First-principles data

| Formula | Symmetry | Case | Functional | Remark | Result |
|---|---|---|---|---|---|
| baddeleyite-type hafnium oxide | - | La_Hf-Zr_Hf, N↑ − N↓ equivalent to 2 μB at q = +1 and 1 μB at q = 0 | HISS | the host also self-traps holes; from an extrapolated curve; such barriers missed their lab check, and real ones can be far lower | classical hole trapping barrier from configuration-coordinate potential energy curves, defect charge 0 before capture 0.07 eV; Marcus activation energy for hole capture by the defect in charge state 0 0.08 eV |
| zinc-blende gallium arsenide | #216 | point defect Au_Ga, N↑ − N↓ equivalent to 3 μB at q = +1 and 2 μB at q = 0 | r2SCAN | the spin is unsure; one charge would lose its carrier to a band; such barriers missed their lab check, and real ones can be far lower | classical hole trapping barrier from configuration-coordinate potential energy curves, defect charge 0 before capture 0.11 eV |
| wurtzite GaN | P63mc | Cd on Ga's site next to a vacancy of Ga, net spin 2 μB at charge 0 and 3 μB at charge -1, in a metastable form at charge 0 | HISS | the same atoms are lower as another defect; may be a broken-symmetry spin state; the spin is unsure; the carrier changes its orbital on the way; from an extrapolated curve; such barriers missed their lab check, and real ones can be far lower | classical hole trapping barrier from configuration-coordinate potential energy curves, defect charge -1 before capture 0.28 eV |
| magnesium oxide | #225 | point defect Re_Mg, N↑ − N↓ equivalent to 3 μB at q = +2 and 2 μB at q = +1 | HISS | the carrier changes its orbital on the way; from an extrapolated curve; such barriers missed their lab check, and real ones can be far lower | classical e⁻ capture barrier (CCD curve crossing, q_initial = +2) 1.08 eV |
| IGZO | #10 | Al_Ga-Va_Ga, cation-ordered structure, total magnetic moment 1 μB for q = 0 and 0 μB for q = -1 | DD-r2SCAN | one charge is never the lowest (negative U); from an extrapolated curve; such barriers missed their lab check, and real ones can be far lower | classical hole trapping barrier from configuration-coordinate potential energy curves, defect charge -1 before capture 0.19 eV |
| alpha-quartz silica | #154 | Zr_Si-H_i, N↑ − N↓ equivalent to 0 μB at q = +1 and 1 μB at q = 0 | HSE06 | one charge is never the lowest (negative U); from an extrapolated curve; such barriers missed their lab check, and real ones can be far lower | classical e⁻ capture barrier (CCD curve crossing, q_initial = +1) 0.14 eV |
| zircon (ZrSiO4) | - | point defect Va_Zr, N↑ − N↓ equivalent to 1 μB at q = -3 and 0 μB at q = -4 | HSE06 | one charge is never the lowest (negative U); the carrier changes its orbital on the way; from an extrapolated curve; such barriers missed their lab check, and real ones can be far lower | classical hole trapping barrier from configuration-coordinate potential energy curves, defect charge -4 before capture 0.05 eV |
| monoclinic zirconia | - | vanadium substituting for Zr, N↑ − N↓ equivalent to 2 μB at q = -1 and 3 μB at q = -2 | HSE06 | such barriers missed their lab check, and real ones can be far lower | classical e⁻ capture barrier (CCD curve crossing, q_initial = -1) 0.02 eV; Marcus electron-capture barrier, q = -1 0.02 eV |
| diamond cubic silicon | #227 | Sb_Si-Si_i, net moment 0 μB in the +1 state and 1 μB in the 0 state, metastable atomic configuration in the +1 and 0 states | HSE06 | from an extrapolated curve; such barriers missed their lab check, and real ones can be far lower | classical e⁻ capture barrier (CCD curve crossing, q_initial = +1) 0.12 eV |
| bixbyite indium oxide | #206 | point defect Cd_In, 6-fold O-coordinated In site, mean distance 2.19 Å, total magnetic moment 2 μB for q = +1 and 1 μB for q = 0 | HISS | the same atoms are lower as another defect; the carrier changes its orbital on the way; the host also self-traps holes; from an extrapolated curve; such barriers missed their lab check, and real ones can be far lower | classical hole trapping barrier from configuration-coordinate potential energy curves, defect charge 0 before capture 0.01 eV |
| HZO | #7 | Mg_Hf-Va_O, at an O site coordinated by 2 Hf and 1 Zr (mean distance 2.11 Å), magnetic moment 0 μB in charge state +2 and 1 μB in charge state +1 | r2SCAN | one charge is never the lowest (negative U); one vibration describes it poorly; the host also self-traps holes; such barriers missed their lab check, and real ones can be far lower | classical hole trapping barrier from configuration-coordinate potential energy curves, defect charge +1 before capture 0.80 eV |
| rutile titanium dioxide | #136 | point defect Hg_Ti, N↑ − N↓ equivalent to 0 μB at q = +2 and 1 μB at q = +1 | r2SCAN | one charge is never the lowest (negative U); depends on the cell's size; such barriers missed their lab check, and real ones can be far lower | classical e⁻ capture barrier (CCD curve crossing, q_initial = +2) 0.24 eV; Marcus electron-capture barrier, q = +2 0.34 eV |
| beta-gallium oxide | - | point defect Sb_Ga, 6-fold O-coordinated Ga site, mean distance 2.00 Å, total magnetic moment 1 μB for q = +1 and 0 μB for q = 0 | r2SCAN | one charge is never the lowest (negative U); from an extrapolated curve; such barriers missed their lab check, and real ones can be far lower | classical e⁻ capture barrier (CCD curve crossing, q_initial = +1) 0.04 eV; Marcus electron-capture barrier, q = +1 0.05 eV |
| 4H-silicon carbide | #186 | Mg_Si-Ti_Si, on two quasi-cubic Si lattice sites, total spin moment 1 μB in the -1 charge state and 0 μB in the -2 charge state | HISS | from an extrapolated curve; such barriers missed their lab check, and real ones can be far lower | classical hole trapping barrier from configuration-coordinate potential energy curves, defect charge -2 before capture 0.58 eV |
| α-Al2O3 | R-3c | Te on O's site, net spin 1 μB at charge +1 and 0 μB at charge 0 | r2SCAN | such barriers missed their lab check, and real ones can be far lower | classical e⁻ capture barrier (CCD curve crossing, q_initial = +1) 1.48 eV; Marcus electron-capture barrier, q = +1 1.59 eV; classical hole trapping barrier from configuration-coordinate potential energy curves, defect charge 0 before capture 0.81 eV; Marcus activation energy for hole capture by the defect in charge state 0 0.57 eV |
| h-boron nitride | #194 | point defect O_N, N↑ − N↓ equivalent to 0 μB at q = +1 and 1 μB at q = 0 | HISS | the carrier changes its orbital on the way; from an extrapolated curve; such barriers missed their lab check, and real ones can be far lower | classical e⁻ capture barrier (CCD curve crossing, q_initial = +1) 0.03 eV; Marcus electron-capture barrier, q = +1 0.05 eV; Marcus activation energy for hole capture by the defect in charge state 0 2.48 eV |
| w-aluminum nitride | - | point defect P_Al, total magnetic moment 1 μB for q = +1 and 0 μB for q = 0, metastable configuration at q = +1 | DD-r2SCAN | one charge is never the lowest (negative U); such barriers missed their lab check, and real ones can be far lower | classical e⁻ capture barrier (CCD curve crossing, q_initial = +1) 0.22 eV; Marcus electron-capture barrier, q = +1 0.23 eV; classical hole trapping barrier from configuration-coordinate potential energy curves, defect charge 0 before capture 2.35 eV; Marcus activation energy for hole capture by the defect in charge state 0 0.64 eV |
| diamond-cubic Ge | Fd-3m | C on Ge's site next to N on Ge's site, net spin 0 μB at charge -1 and 1 μB at charge -2, in a metastable form at charge -1 | HISS | it has rearranged away from the named sites; one charge is never the lowest (negative U); such barriers missed their lab check, and real ones can be far lower | classical e⁻ capture barrier (CCD curve crossing, q_initial = -1) 0.27 eV; Marcus electron-capture barrier, q = -1 0.29 eV; Marcus activation energy for hole capture by the defect in charge state -2 0.39 eV |
| disilicon dinitride oxide | #36 | point defect Ni_Si, N↑ − N↓ equivalent to 4 μB at q = 0 and 3 μB at q = -1 | HSE06 | the spin is unsure; from an extrapolated curve; such barriers missed their lab check, and real ones can be far lower | classical hole trapping barrier from configuration-coordinate potential energy curves, defect charge -1 before capture 0.07 eV |
| wurtzite ZnO | P63mc | Tc on Zn's site, net spin 2 μB at charge +3 and 1 μB at charge +2 | HISS | the spin is unsure; from an extrapolated curve; such barriers missed their lab check, and real ones can be far lower | classical e⁻ capture barrier (CCD curve crossing, q_initial = +3) 0.22 eV |
| beta-Si3N4 | P63/m | Al on Si's site next to interstitial H, net spin 0 μB at charge 0 and 1 μB at charge -1, in a metastable form at charge -1 | HSE06 | one charge is never the lowest (negative U); from an extrapolated curve; such barriers missed their lab check, and real ones can be far lower | classical e⁻ capture barrier (CCD curve crossing, q_initial = 0) 0.32 eV; Marcus electron-capture barrier, q = 0 0.35 eV |
| rutile tin dioxide | #136 | point defect Va_O, N↑ − N↓ equivalent to 0 μB at q = +2 and 1 μB at q = +1 | r2SCAN | such barriers missed their lab check, and real ones can be far lower | classical hole trapping barrier from configuration-coordinate potential energy curves, defect charge +1 before capture 0.09 eV |
| hexagonal lanthanum oxide | - | point defect Sb_La, total magnetic moment 0 μB for q = +2 and 1 μB for q = +1, metastable configuration at q = +2 | DD-r2SCAN | one charge is never the lowest (negative U); the host also self-traps holes; such barriers missed their lab check, and real ones can be far lower | classical hole trapping barrier from configuration-coordinate potential energy curves, defect charge +1 before capture 0.27 eV; Marcus activation energy for hole capture by the defect in charge state +1 0.07 eV |
| rutile germanium dioxide | - | point defect Cr_Ge, N↑ − N↓ equivalent to 2 μB at q = 0 and 3 μB at q = -1 | r2SCAN | such barriers missed their lab check, and real ones can be far lower | classical e⁻ capture barrier (CCD curve crossing, q_initial = 0) 0.11 eV; Marcus electron-capture barrier, q = 0 0.12 eV; Marcus activation energy for hole capture by the defect in charge state -1 0.04 eV |